{"formula": "TiIr2Al5", "sg": "I4/mmm", "xc": "HSE12", "DOS near EF (about ±0.2 eV) [states/eV per atom]": 0.300}
{"formula": "Nb2AlC MAX phase", "sg": "P63/mmc", "xc": "rSCAN", "DOS near EF (about ±0.2 eV) [states/eV per atom]": 0.373}
{"formula": "orthorhombic IrCu2Al4", "sg": "Cmmm, No. 65", "case": "at 4.5 GPa", "xc": "r²SCAN+SOC", "DOS near EF (about ±0.2 eV) [states/eV per atom]": 0.222}
{"formula": "trigonal Hf3S5Te", "sg": "P3m1, No. 156", "case": "+1.2% isotropic strain within the (0001) plane", "xc": "BEEF-vdW", "DOS near EF (about ±0.2 eV) [states/eV per atom]": 0.224, "total energy per atom referenced to zero strain [meV/atom]": 2.416, "average in-plane stress (σxx + σyy)/2 (tensile > 0) [GPa]": 1.417}
{"formula": "cubic ZrIr7", "sg": "Fm-3m, No. 225", "case": "under uniaxial strain of -1% in the [110] direction", "xc": "rMS-RPBEl", "DOS near EF (about ±0.2 eV) [states/eV per atom]": 0.725}
{"formula": "rhombohedral MgTi2Pt4Zn", "sg": "R-3m, No. 166", "xc": "DFT (PBEsol)", "DOS near EF (about ±0.2 eV) [states/eV per atom]": 0.702}
{"formula": "tetragonal Sc2ZnSb4", "sg": "P-4m2, No. 115", "case": "+1.6% isotropic strain within the (001) plane", "xc": "HSE06 hybrid DFT", "remark": "doubtful: the k-mesh, or the interpolation on it, may be too coarse", "DOS near EF (about ±0.2 eV) [states/eV per atom]": 0.252}
{"formula": "hexagonal Sc3RuCoGa4", "sg": "P-6, No. 174", "case": "(0001) biaxial strain, ε∥ = -2.4%, ε⊥ = 0", "xc": "DFT (PBEsol)", "DOS near EF (about ±0.2 eV) [states/eV per atom]": 0.573, "total energy per atom referenced to zero strain [meV/atom]": 18.55, "average in-plane stress (σxx + σyy)/2 (tensile > 0) [GPa]": -7.844}
{"formula": "Nb3Se", "sg": "Pm-3n", "xc": "MS-B86bl", "DOS near EF (about ±0.2 eV) [states/eV per atom]": 0.540}
{"formula": "monoclinic CoNi5", "sg": "C2/m, No. 12", "case": "-1% isotropic strain within the (001) plane", "xc": "optB88-vdW", "DOS near EF (about ±0.2 eV) [states/eV per atom]": 1.269, "spin polarisation near the Fermi level [%]": -75.50, "maximum site-projected spin moment [μ_B]": 1.646}
{"formula": "Mn2Pd4InAs", "sg": "R-3m", "xc": "HSE06 hybrid DFT", "DOS near EF (about ±0.2 eV) [states/eV per atom]": 0.277, "spin polarisation near the Fermi level [%]": -19.20, "maximum site-projected spin moment [μ_B]": 4.479}
{"formula": "tetragonal MnCd2", "sg": "P4/mmm, No. 123", "xc": "DFT (PBEsol)", "remark": "not the ground state", "DOS near EF (about ±0.2 eV) [states/eV per atom]": 0.681, "mean Fermi velocity ⟨vF⟩ [10⁵ m/s]": 5.110, "spin polarisation near the Fermi level [%]": -44.32, "G_VRH [GPa]": 29.06, "Hill-averaged Young's modulus [GPa]": 75.41, "C11 [GPa]": 113.4}
{"formula": "trigonal BaCaHg2As2", "sg": "P-3m1, No. 164", "xc": "HSE06 hybrid DFT", "DOS near EF (about ±0.2 eV) [states/eV per atom]": 0.296}
{"formula": "Lu2PN2", "sg": "I4/mmm", "xc": "BEEF-vdW", "DOS near EF (about ±0.2 eV) [states/eV per atom]": 0.415}
{"formula": "trigonal NbCr3Al2C2", "sg": "P3m1, No. 156", "case": "-2% isotropic strain within the (0001) plane", "xc": "r²SCAN+rVV10", "remark": "doubtful: the average over energy may be far from the value at the Fermi level itself, and can even change the other way", "DOS near EF (about ±0.2 eV) [states/eV per atom]": 0.631}
{"formula": "Sr2HfNiO6", "sg": "P4/mmm", "xc": "r2SCAN meta-GGA", "remark": "doubtful: the average over energy may be far from the value at the Fermi level itself, and can even change the other way", "DOS near EF (about ±0.2 eV) [states/eV per atom]": 0.398}